Calculated properties

When randomly distributed F_N substitutional defects in hafnium nitride (No. 225) (2.9 per 100 lattice sites, or 6% of the N sites) is calculated with DFT (PBEsol), the root mean square deviation (RMSD) of atomic positions from the lattice sites is 0.11 Å and the maximum principal strain relative to the perfect crystal at equal volume, in any cell, ±2 percentage points is 0.3 %.
We ran DFT (PBEsol) on randomly distributed Nb_Rh substitutional defects in rhodium (No. 225) (12.0 per 100 lattice sites) and found that its root mean square deviation (RMSD) of atomic positions from the lattice sites is 0.06 Å and its maximum principal strain relative to the perfect crystal at equal volume, in any cell, ±2 percentage points is 0.1 %.
We ran DFT (PBEsol) on random vacancies on the Al sublattice of Al2Sc (No. 227) (5.9 per 100 lattice sites, or 9% of the Al sites) and found that its root mean square deviation (RMSD) of atomic positions from the lattice sites is 0.10 Å and its maximum principal strain relative to the perfect crystal at equal volume, in any cell, ±2 percentage points is 1.1 %.
When carbon atoms inserted at random interstitial positions in cobalt monosilicide (No. 198) (3.1 per 100 lattice sites, begun with parallel moments) is calculated with DFT (PBEsol) (remark: the interstitials may not be on their most stable site), the root mean square deviation (RMSD) of atomic positions from the lattice sites is 0.10 Å, the maximum principal strain relative to the perfect crystal at equal volume, in any cell, ±2 percentage points is 0.7 %, the average number of silicon atoms coordinating an interstitial is 3.1 and the average number of cobalt atoms coordinating an interstitial is 3.1.
We ran DFT (PBEsol) on randomly distributed W_Al substitutional defects in ruthenium aluminide (No. 221) (11.8 per 100 lattice sites, or 24% of the Al sites) and found that its root mean square deviation (RMSD) of atomic positions from the lattice sites is 0.05 Å and its maximum principal strain relative to the perfect crystal at equal volume, in any cell, ±2 percentage points is 0.1 %.
When randomly distributed Br_Ru substitutional defects in ruthenium (No. 194) (3.1 per 100 lattice sites) is calculated with DFT (PBEsol), the root mean square deviation (RMSD) of atomic positions from the lattice sites is 0.06 Å and the maximum principal strain relative to the perfect crystal at equal volume, in any cell, ±2 percentage points is 0.1 %.
When randomly placed Zn atoms on Al sites in CuAl2 (I4/mcm) (24.8 per 100 lattice sites, or 37% of the Al sites) is calculated with DFT (PBEsol), the root mean square deviation (RMSD) of atomic positions from the lattice sites is 0.06 Å and the maximum principal strain relative to the perfect crystal at equal volume, in any cell, ±2 percentage points is 2.7 %.
We ran DFT (PBEsol) on randomly placed Cl atoms on W sites in W (Im-3m) (12.0 per 100 lattice sites) (remark: the lattice partly rebuilt itself on relaxing) and found that its root mean square deviation (RMSD) of atomic positions from the lattice sites is 0.28 Å and its maximum principal strain relative to the perfect crystal at equal volume, in any cell, ±2 percentage points is 0.4 %.